Calculated properties

W (110), bare, reaction Mo(MeCp)(CO)2(NO) → O* + C8H7MoNO2* (Mo(MeCp)(CO)2(NO) = dicarbonyl(methylcyclopentadienyl)(nitrosyl)molybdenum) at a full inhibitor layer of butanethiol (bound by BuSH → C4H9* + S* + ½ H2; 2.7 per nm²), 1.48 nm² supercell | optB88-vdW//r2SCAN+rVV10 (remark: not checked against measurements; its electronic state is in doubt; the inhibitors move aside, over an unknown barrier; the top may be a constrained point on the way into the layer) | TS energy relative to separated reactants: -0.16 eV